{"formula": "dissociation of adsorbed cyclo[CH2CH2CH2CH2CH2CH2CH2CH] into cyclo[CH2CH2CH2CH2CH2CH2CHCH]* and H* on Ru(0001)", "xc": "RPBE//rev-vdW-DF2", "remark": "not checked against measurements", "ΔE_rxn (species adsorbed separately) [eV]": -0.89}
{"formula": "the reaction CO2* → CO* + O* on Ir(111)", "xc": "optB88-vdW//rev-vdW-DF2", "remark": "not checked against measurements", "ΔE_rxn (species adsorbed separately) [eV]": -0.75}
{"formula": "clean Mo(110)", "case": "reaction Mo(CO)6 → Mo(CO)5* + CO* at a full inhibitor layer of pyridine (bound by pyridine → C5H4N* + ½ H2; 4.6 per nm²), less one molecule per cell,, 1.54 nm² cell", "xc": "r2SCAN+rVV10", "remark": "not checked against measurements", "reaction energy before product desorption, relative to the separated reactants [eV]": -2.37}
{"formula": "bare TiN(100) slab", "case": "reaction WF6 → WF6* (between the inhibitors) at a full inhibitor layer of acetylacetone (enol) (bound by Hacac → C5H7O2* + ½ H2; 3.4 per nm²), less one molecule per cell,, 1.78 nm² cell", "xc": "rev-vdW-DF2//r2SCAN+rVV10", "remark": "not checked against measurements", "reaction energy before product desorption, relative to the separated reactants [eV]": -1.70}
{"formula": "OH-terminated amorphous Al2O3 (7.2 OH nm⁻²)", "case": "reaction OH* + phenol → OPh* + H2O, 1.11 nm² cell", "xc": "optB88-vdW//r2SCAN+rVV10", "remark": "not checked against measurements; one patch of a glass that a learned potential made; other bonds change too; the slab has a lower form", "overall reaction energy, separated reactants to separated products [eV]": -0.64, "reaction energy for desorption of the gaseous product [eV]": 0.16}
{"formula": "OH-terminated amorphous SiO2 (4.1 OH nm⁻²)", "case": "reaction O-H* + HfCp(OMe)3 → O-Hf(C5H5)(OMe)2* + MeOH (HfCp(OMe)3 = (cyclopentadienyl)trimethoxohafnium), 1.45 nm² cell", "xc": "r2SCAN+rVV10", "remark": "not checked against measurements; one patch of a glass that a learned potential made; the slab has a lower form", "reaction energy before product desorption, relative to the separated reactants [eV]": -1.77, "overall reaction energy, separated reactants to separated products [eV]": -1.13, "reaction energy for desorption of the gaseous product [eV]": 0.64}
{"formula": "SiCl4* → SiCl3* + Cl* on the Si-terminated tetragonal WSi2(112) surface", "xc": "r2SCAN+rVV10//rev-vdW-DF2", "remark": "not checked against measurements", "ΔE_rxn (species adsorbed separately) [eV]": -1.64}
{"formula": "*CH2 → *CH + *H on TaSi2(10-12) (Si-terminated)", "xc": "rev-vdW-DF2", "remark": "not checked against measurements; the surface itself rearranges", "ΔE_rxn (species adsorbed separately) [eV]": -0.17}
{"formula": "*CH3C(O)CHC(CH2)O → *CH3CCHC(CH2)O + *O on NiSi2(111) (Si-terminated)", "xc": "RPBE//rev-vdW-DF2", "remark": "not checked against measurements", "ΔE_rxn (species adsorbed separately) [eV]": 0.11}
{"formula": "hydrogenated amorphous silicon nitride (SiN:H) with 20% H (modelled as Si44N62H26)", "case": "reaction Si-N + CH3OH → Si-OCH3 + H-N of one molecule with one Si-N bond, at one 1.74 Å bond picked as typical, with the attacked Si bonded to 1 H and 3 N, and the leaving N to 3 Si at angles of 111° and 126° to the bond", "xc": "rev-vdW-DF2 on r2SCAN+rVV10 geometries", "remark": "the same calculation in r2SCAN+rVV10 missed its lab check on reaction energies; the glass is a bond-switching model; the attacked bond doesn't fully break", "ΔEr with respect to the isolated gas molecule and the empty glass host (exothermic if < 0) [eV]": 2.25}
{"formula": "the reaction Al(N(CH3)2)3* + TaI5* → Al(N(CH3)2)3I* + TaI4* on Al-terminated Al3Ta(110)", "xc": "r2SCAN+rVV10//rev-vdW-DF2", "remark": "this method puts whole depositions too far uphill", "ΔE_rxn (species adsorbed separately) [eV]": -0.60}
{"formula": "Si(100)-(2×1) passivated with one H per dimer atom (two per dimer)", "case": "etch step (*Si)2Si(OH)2 + H2O2(g) → (*Si)Si(OH)3 + *Si(OH) (H2O2 breaking the Si-Si back bond; once the site has reacted with 1 H2O), 1.18 nm² cell", "xc": "HSE06-D3(BJ)//r2SCAN+rVV10", "remark": "not checked against measurements", "product energy with respect to the separated reactants [eV]": -4.73}
{"formula": "bare Rh(111)", "case": "reaction Cl* + H* → HCl (ligand's removal by adsorbed hydrogen; following HCl → Cl* + H*), 0.99 nm² cell", "xc": "rev-vdW-DF2//r2SCAN+rVV10", "remark": "not checked against measurements; its electronic state is in doubt; r2SCAN+rVV10's magnetism here may be an artefact", "overall reaction energy, products separated [eV]": 1.82, "reaction energy ΔE before by-product desorption, products adsorbed [eV]": 1.50, "energy cost of desorbing the gaseous product from the surface [eV]": 0.32}
{"formula": "Al–Cl bond cleavage in Al(acac)Cl* giving Al(acac)* + Cl* on Al3Sc(111) with Al/Sc termination", "case": "acac: acetylacetonate", "xc": "RPBE//rev-vdW-DF2", "remark": "this method puts whole depositions too far uphill", "ΔE_rxn (species adsorbed separately) [eV]": -0.11}
{"formula": "otherwise clean In0.25Ga0.75N(10-10)", "case": "reaction H* + H* → H2(g) (recombinative desorption) at two bonded surface atoms (Ga-H and N-H), 1.39 nm² cell", "xc": "HSE06-D3(BJ)//r2SCAN+rVV10", "remark": "not checked against measurements; one random arrangement of the alloy", "overall reaction energy, products separated [eV]": 1.96, "reaction energy ΔE before by-product desorption, products adsorbed [eV]": 1.80, "energy cost of desorbing the gaseous product from the surface [eV]": 0.16}
{"formula": "dissociation of adsorbed COH into adsorbed OH and C on Si/Ti-terminated C54 TiSi2(131) (a < b < c setting)", "xc": "rev-vdW-DF2", "remark": "not checked against measurements; the surface itself rearranges", "ΔE_rxn (species adsorbed separately) [eV]": -1.28}
{"formula": "clean W(110)", "case": "reaction MoCl5 → MoCl4* + Cl* at a full inhibitor layer of pentanenitrile (bound by BuCN → C5H8N* + ½ H2; 2.7 per nm²), less one molecule per cell,, 1.48 nm² cell", "xc": "r2SCAN+rVV10", "remark": "not checked against measurements; other bonds change too", "reaction energy before product desorption, relative to the separated reactants [eV]": -6.18}
{"formula": "the reaction SiFN(CH3)2* → SiN(CH3)2* + F* on Ni/Si-terminated NiSi(111)", "xc": "optB88-vdW//rev-vdW-DF2", "remark": "not checked against measurements; the surface itself rearranges", "ΔE_rxn (species adsorbed separately) [eV]": -0.16}
{"formula": "organosilicate glass (SiCOH) with two methyl groups to three Si (modelled as Si27C18O45H54)", "case": "reaction Si-CH3 + HBr → Si-Br + CH4 of one molecule with one Si-CH3 bond, at one 1.85 Å bond picked as typical, with the attacked Si bonded to 3 O and 1 C, and the leaving C to 3 H and 1 Si at angles of 108°, 112° and 113° to the bond", "xc": "r2SCAN+rVV10", "remark": "this method missed its lab check on reaction energies; the glass is a bond-switching model", "ΔEr (free gas + empty glass → reacted glass + free gaseous byproduct, < 0 if favorable) [eV]": -1.01}